Computed values

Crystal, Space group, Case, Functional, Remark, Result
ZnSiN2, R3m, +1.6% biaxial strain in the (0001) plane, PET-OMAD-S (machine-learned potential), -, volume 11 Å³ per atom
InGaTe2, -, sheet, DFT (LDA), doubtful, E_vac − E_CBM 4.1 eV
silicon carbide, P-6m2, -, DFT-PBE, -, density of states at the Fermi energy 0.284 states/eV per atom; average Fermi velocity 10.74 10⁵ m/s; ΔE relative to R3m 1302 meV per atom
HfTa4C2N3, R3m, under an applied pressure of 8 GPa, BLYP, -, D(E) averaged from about 0.2 eV below to about 0.2 eV above EF 0.286 states/eV per atom
Co4FePt3, I4/mmm, under biaxial strain of +1% in the (001) plane, DFT-PBE, doubtful, spin polarization P close to the Fermi level -72.18 %; energy relative to the unstrained structure 2.188 meV per atom
LaSi2TaO8, I-4m2, under an applied pressure of 5 GPa, DFT-r2SCAN, -, volume 12 Å³ per atom
GaAlBN3, P3m1, under an applied pressure of 5 GPa, PET-MAD-S 1.6 (machine-learned potential), -, lowest zone-centre optic mode frequency (negative when imaginary) 149.1 cm^-1
HfZr3N4, P-3m1, "P-3m1 ordered phase, 25% dissimilar pairs", PW91, doubtful: it includes the strain energy of another functional's geometry, enthalpy of formation -1.8 eV/atom